First-principles data

| Compound | Symmetry | Case | Method | Remark | Result |
|---|---|---|---|---|---|
| Ba2AgHfAsO3 | P4/nmm | - | r²SCAN | - | volume per atom 18.4 Å^3/atom |
| SiNCl | #29 | - | HSE06 | - | calculated E_g (direct) 7.08 eV |
| Mg4ThN4 | #13 | - | r²SCAN | - | volume per atom 14.5 Å^3/atom |
| CrWO6 | #14 | - | r²SCAN+rVV10 | - | net magnetization 0.00 μ_B/atom |
| K2Ba2Te3 | #199 | - | r²SCAN+rVV10 | - | heat of formation -1.69 eV atom⁻¹ |
| Zn2(NH2)F3 | #31 | - | r²SCAN | - | bulk elastic modulus 46 GPa |
| TaPd24Cu2Zn10Al11 | #164 | - | r²SCAN | - | heat of formation -0.69 eV atom⁻¹ |
| LiRhAl2 | #63 | (221) facet | r²SCAN | - | specific surface energy 1.33 J m-2 |
| Ca2ThF6 | #194 | neutral V_{Th} center | r²SCAN+rVV10 | unsure | change in total cell magnetization due to one vacancy 0.00 μ_B |
| Mg26SiSe27 | F-43m | - | HSEsol | - | net magnetization 0.00 μ_B/atom |
| AgInSi2O6 | #15 | - | DD-RSH-CAM with spin-orbit coupling | - | calculated E_g^dir − E_g (DD-RSH-CAM) 0.09 eV |
| Ni5Pt3 | #71 | (001) facet | r²SCAN | - | specific surface energy 2.23 J m-2 |
| HoZnPO | #166 | - | r²SCAN+rVV10 | 4f levels left out | calculated band-gap energy 1.41 eV |
| Ga2Ge2O7 | #14 | (010) facet | r²SCAN | perhaps lowered by a distortion | specific surface energy 1.23 J m-2 |
| Ba2HgTeO6 | #12 | - | DD-RSH-CAM with spin-orbit coupling | - | calculated E_g^dir − E_g (DD-RSH-CAM) 0.66 eV |
| Rb6CuZnNb3Te12 | #2 | - | r²SCAN+rVV10 | - | calculated band-gap energy 1.19 eV |